Calculated properties

formula & case & method & ²⁷Al quadrupolar coupling constant [MHz] & EFG asymmetry (V_xx − V_yy)/V_zz & spin density integrated over the atom's Voronoi cell [electrons] & s-projected spin magnetization within the atom's PAW sphere [electrons] & site-projected net spin of p character (PAW sphere) [electrons] & atomic d spin population ρ_d (PAW sphere) [electrons] \\
\hline
aluminium nitride & Mg-H pair (Mg_Al–H_i), charge +1, spin 1/2, about Cs symmetry, nucleus: Al with 4 N at 1.87 to 1.91 Å, 1.91 Å from the atom with the most spin, mean of 2 alike & HSE06 & 5.54 & 0.50 & -0.005 & -0.003 & -0.005 & 0.003 \\